Simulation summary

A defect pair of Ga replacing Al and N replacing O in alpha-Al2O3 (charge state +4, C1 symmetry) was studied in PBEsol at r2SCAN's lattice, where its ⟨d(N–O)⟩ over 2 O neighbors of the defect N equals 1.382 angstrom.